Computed values

With DFT (r2SCAN), we obtain for Cu<sub>2</sub>MgBa in R-3m, #166 a real relative permittivity (n² − k²) at 633 nm of -10 and an optical dielectric constant (imaginary part, 633 nm) of 8.2.